Si-I, substitutional Ni atom (Ni_{Si}), charge -1, spin 1/2, about Cs symmetry, nucleus: Si with 1 Ni at 2.24 Å and 3 Si at 2.30 to 2.38 Å, 2.24 Å from the atom with the most spin; DD-PBE0 on HSE06 geometries (remark: not the lowest state that a search found; the ground state is unsure; the isotropic part lacks core polarization); isotropic hyperfine interaction with the ²⁹Si nucleus: 10.6 MHz; ²⁹Si anisotropic hyperfine parameter b (with A∥ = a + 2b): 0.64 MHz
reduced-density amorphous InGaZnO4 (ρ = 5.24 g cm⁻³), O atom (neighbours In at 2.07 Å (which has 5 O), In at 2.11 Å (5 O), In at 2.12 Å (6 O)), quenched sample no. 1, free of defects, convolved with a 1 eV broadening function, energies calibrated on the observed peak of ZnO; r2SCAN with half a core hole (remark: not checked against measurements; a learned potential made the glass); O K-edge σ_abs at peak 1 of 3: 0.95 Mb; oxygen K-edge photoabsorption cross section at peak 2 of 3: 1.03 Mb; maximum cross-section of the 3rd of 3 peaks in the O K-edge absorption spectrum: 0.54 Mb
a-SiO2 (4.1 Si-CH3/nm²), O atom (in C2H4O2; bonded to H and C; donating an H bond to O) of reacted acetic acid (turned into C3H7O2 (with CH3 from the slab, on Si)), coverage = 0.69/nm2; PBEsol ΔSCF on r2SCAN+rVV10 geometries (remark: its lab check passed, but had no case like this; one small patch, and a learned potential made the glass; other products may be lower); O 1s binding energy (referenced to the vacuum level of the adsorbate-free surface, calibrated to one measured line): 537.19 eV; O 1s BE shift from the substrate signal: -0.12 eV
monoclinic HfO2 (P2_1/c), interstitial B atom (B_{i}), total magnetization (μB): 0 for q = +1, 1 for q = 0; DD-r2SCAN (remark: one charge is never the lowest (negative U); from an extrapolated curve; such barriers missed their lab check, and real ones can be far lower); classical barrier for electron capture at charge state +1 (configuration-coordinate diagram): 0.00 eV; electron capture barrier from Marcus theory (initial charge state +1): 0.01 eV
Ru(0001) surface with a 1/4 ML p(2×2) oxygen adlayer in hcp hollow sites, C atom (in C5CrO5; bonded to O and Cr; one of 3 alike) of reacted Cr(CO)6 (split into C5CrO5 (on Ru) and CO (on Ru)), coverage = 0.99/nm2; r2SCAN on r2SCAN+rVV10 geometries (remark: other products may be lower); ground-state q_Bader(C): 0.96 e; Bader charge on core-ionised C, counting the hole's positive charge: 0.35 e; core-hole-induced increase in the adsorbate's Bader electron count (overestimates CT): 0.93; full span of initial-state C 1s XPS shifts within the set of like atoms (highest − lowest): 0.13 eV